Simulation summary

Task: estimate the LAK on r²SCAN geometries result for an O atom (bonded to 1 Ga and 2 Zn; 2.58 Å from the defect) at interstitial H (charge -1; as H on metal; nearest metals Zn at 1.7 Å, In at 2.0 Å, Zn at 2.1 Å, Ga at 2.7 Å and Ga at 3.4 Å) in a-InGaZnO$_{4}$ (cooling rate 270 K/ps) (remark: such values missed their lab check; a learned potential made the glass; usually not the lowest form at this charge).
Answer: NQCC C_Q for ¹⁷O 4.34 MHz

Q: What does HSE06 at r²SCAN's lattice give for Mg on Si's site next to P on Si's site in β-Si3N4 (space group P63/m) (charge -1, C1 symmetry) (remark: further local modes may be missing)?
A: The minimum P-N bond distance at the defect site is 1.569 Å.

Q: What does r²SCAN+rVV10 give for the ligand transfer F* + Hacac → acac* + HF, which hands acac to a top Zr atom (originally bonded to 6 F) on β-ZrF$_{4}$($\bar{1}$11) surface (lateral cell area of 1.80 nm²)?
A: The Bader atomic charge of the reacting zirconium atom in the transition-state structure is 2.89 e, the Bader atomic charge of the reacting fluorine atom in the transition-state structure is -0.72 e and the Bader atomic charge of the reacting hydrogen atom in the transition-state structure is 0.69 e.

Task: estimate the r²SCAN result for an In atom (bonded to 5 O; 3.57 Å from the defect) at an O vacancy (charge 0; the missing O was bonded to 2 In and 1 Ga; nearest metals Ga at 1.4 Å, In at 1.8 Å, In at 2.3 Å, Zn at 2.7 Å and Zn at 3.4 Å) in a-InGaZnO (In:Ga:Zn = 4:2:3) (remark: such values missed their lab check, which had only other elements; a learned potential made the glass; the sign means little, as η is near 1).
Answer: QCC C_Q for In-115 165 MHz and EFG asymmetry parameter η 0.99

Q: What does r²SCAN+rVV10 give for atomic F adsorbed on hydroxylated monoclinic HfO2(-111), with 2.3 terminal OH, 2.3 bridging OH and 2.3 H2O per nm² (coverage 0.76 per nm²)?
A: The shortest bond from adsorbate F to surface Hf is 2.00 Å and the shortest O-H···F hydrogen bond length, from surface H to acceptor F is 1.84 Å.

Task: estimate the DLPNO-CCSD(T)/CBS//B3LYP-D4 plus ωB97M-V/SMD solvation result for aqueous-phase scission by HF of the Al–N linkage in the [Al(OH)$_{3}$–NH$_{2}$]⁻ cluster representing AlN in basic solution (3 additional explicit H₂O, etchant at 1 mol L⁻¹, path starting with binding of the new group at the metal center) (remark: this method missed its lab check; includes the metal's uptake of water; the metal may hold too few waters).
Answer: reactant-complex free energy at 25 °C, referenced to the free reactants -59.6 kJ mol⁻¹, Gibbs free energy change at 25 °C from the separated reactants to transition state 1 (Al-F bond-forming step) -54.4 kJ mol⁻¹, G(intermediate) − G(separated reactants) at 25 °C (bond intact, new non-aqua ligand on the metal) -104.0 kJ mol⁻¹, ΔG(isolated reactants → transition state 2) for cleavage of the Al–N bond at 25 °C -95.6 kJ mol⁻¹ and free energy of the product complex with respect to the isolated reactants at 25 °C -103.6 kJ mol⁻¹

Q: What does harmonic transition-state theory on rev-vdW-DF2 give for the reaction SiF* → F* + Si* on Mo(111) (remark: this method missed its lab check on barriers)?
A: The decadic logarithm of the forward rate coefficient in s⁻¹ at 200 °C is 11.0, the decadic logarithm of the forward rate coefficient in s⁻¹ at 300 °C is 11.2, the decadic logarithm of the forward rate coefficient in s⁻¹ at 400 °C is 11.3 and the log10(k$_{rev}$/s⁻¹) at 300 °C, per site at unit coverages is 7.2.

Task: estimate the RPBE//r²SCAN+rVV10 result for the reaction aniline → C6H6N* + H* (by C-H scission) on bare Ru(0001) surface (lateral cell area: 1.01 nm²) (remark: not checked against measurements).
Answer: reaction energy to the adsorbed products, relative to the separated reactants -0.47 eV